Calculated properties

[PBE+D3(BJ)] TiZrS2Se2 (space group P3m1, #156) (remark: without LO-TO splitting): highest optical phonon frequency at Γ = 343 cm-1
[r²SCAN] ReW (space group Cmmm, #65), +2% equibiaxial strain in (100), other strain components zero (remark: doubtful: differences from other cells or methods may come from unequal k-meshes, smearings or other settings; without LO-TO splitting): highest optical phonon frequency at Γ = 173 cm-1